When 4-layer GaS with AbbA BccB CbbC BaaB stacking (bottom-up stacking notation, uppercase anions) is calculated with optB86b-vdW (remark: not checked against measurements), the change in average atomic-site electrostatic potential from layer 1 to layer 2 (numbered from the bottom up) is -7.5 mV, the change in average atomic-site electrostatic potential from layer 2 to layer 3 (numbered from the bottom up) is 0.0 mV and the change in average atomic-site electrostatic potential from layer 3 to layer 4 (numbered from the bottom up) is -22.7 mV.
When a 3-layer stack of α-In2Se3-type Ga2Se3 (fourfold side up) in AcBbA BaCcB CbAaC stacking (bottom-up stacking notation, uppercase anions) is calculated with optB86b-vdW (remark: not checked against measurements; rough, as the gap is nearly or fully closed), the change in average atomic-site electrostatic potential from layer 1 to layer 2 (numbered from the bottom up) is 493.3 mV and the change in average atomic-site electrostatic potential from layer 2 to layer 3 (numbered from the bottom up) is 557.4 mV.
We ran HSE06 on r2SCAN+rVV10 geometries on a 6-layer stack of WSe2 in AbA BcB CaC BcB CaC BcB stacking (sites lettered from the bottom, anions in capitals) (remark: not checked against measurements) and found that its change in average atomic-site electrostatic potential from layer 1 to layer 2 (numbered from the bottom up) is -37.1 mV, its change in average atomic-site electrostatic potential from layer 2 to layer 3 (numbered from the bottom up) is -44.9 mV, its change in average atomic-site electrostatic potential from layer 3 to layer 4 (numbered from the bottom up) is 44.3 mV, its change in average atomic-site electrostatic potential from layer 4 to layer 5 (numbered from the bottom up) is -44.5 mV and its change in average atomic-site electrostatic potential from layer 5 to layer 6 (numbered from the bottom up) is 36.1 mV.
When 4-layer GaSe with AbbA BccB CaaC BccB stacking (bottom-up stacking notation, uppercase anions) is calculated with rev-vdW-DF2 (remark: not checked against measurements), the change in average atomic-site electrostatic potential from layer 1 to layer 2 (numbered from the bottom up) is -12.4 mV, the change in average atomic-site electrostatic potential from layer 2 to layer 3 (numbered from the bottom up) is -25.1 mV and the change in average atomic-site electrostatic potential from layer 3 to layer 4 (numbered from the bottom up) is 13.7 mV.